Simulation summary

According to DFT (r2SCAN), a (111)-oriented Fe₁₄GaGe surface (Cmmm) (top layer Fe₇Ge, then Fe₇Ga and, on the other side, top layer Fe₇Ga, then Fe₇Ge) has an avg. surface energy γ_s of 2.17 J m⁻² and an azimuthally averaged mean surface stress (tensile > 0) of 2.0 N/m.